First-principles data

monoclinic NbW₂CN₂ [No. 8], -0.75% biaxial strain in the (001) plane by WC -> theoretical band gap 0.00 eV